First-principles data

tetragonal Cd1 Cu2 I4 in I-42m, No. 121 / rMS-RPBEl / enthalpy of formation -0.27 eV atom⁻¹
rhombohedral Al3 As3 Ga1 N1 in R3m, No. 160 / DFT (r2SCAN) / enthalpy of formation -0.42 eV atom⁻¹
rock-salt MgSe / DFT (PBEsol) / enthalpy of formation -1.27 eV atom⁻¹; vs experiment: formation enthalpy = -272 kJ/mol (NaCl type (B1), 298 K)
trigonal Pb3 Se2 Te1 in P-3m1, No. 164 / PET-OMAD-S (machine-learned potential) / enthalpy of formation -0.47 eV atom⁻¹
SrAgIrGe2 in I-4m2 / r2SCAN-L / enthalpy of formation -0.37 eV atom⁻¹
hexagonal Al1 Ga1 In2 O6 in P-6m2, No. 187 / AM05 (remark: doubtful: it includes the strain energy of another functional's geometry) / enthalpy of formation -1.97 eV atom⁻¹
orthorhombic Ni1 Rh1 Sr1 in Imma, No. 74 / PET-OMat-S (machine-learned potential) / enthalpy of formation -0.15 eV atom⁻¹
tetragonal Hf2 Mo1 Ni1 in P4/mmm, No. 123 / DFT (LDA) / enthalpy of formation -0.30 eV atom⁻¹
orthorhombic Au2 Na2 S1 Se3 in Amm2, No. 38 / DFT (PBEsol) / enthalpy of formation -0.46 eV atom⁻¹
Mg5Se4Te in R3m / DFT (LDA) / enthalpy of formation -1.09 eV atom⁻¹
trigonal Au2 Ge2 Sc1 Y1 in P3m1, No. 156 / DFT (r2SCAN) / enthalpy of formation -0.86 eV atom⁻¹
YLuRu4Ge2Si2 in Amm2 / hybrid DFT (HSE06) / enthalpy of formation -0.93 eV atom⁻¹